{"formula": "[NbOF(OH)3(H2O)]⁻ in aqueous solution", "case": "distorted octahedral, S = 0", "xc": "B3LYP-D4/C-PCM with no outer waters", "length of the Nb–F bond [Å]": 1.999, "Nb–O_oxo distance [Å]": 1.751, "smallest Nb–O bond length to a hydroxido ligand [Å]": 1.985, "maximum Nb–OH bond distance [Å]": 2.016, "Nb–O(H2O) bond length [Å]": 2.537}